We ran LDA on polar orthorhombic (Pca21) HfO2 with Al on 12.5% of the cation sites and W on 6.25% of the cation sites (stress-free, one quasi-random Hf26Al4W2O64 cell, single domain, axis 1 the long one and 3 along the polarization as counted from fluorite) (remark: not checked against measurements) and found that its piezoelectric coefficient e33 is -1.93 C/m2, its piezoelectric coefficient e31 is -2.56 C/m2, its piezoelectric coefficient e32 is -1.85 C/m2, its piezoelectric coefficient e15 is -0.46 C/m2 and its piezoelectric coefficient e24 is 0.58 C/m2.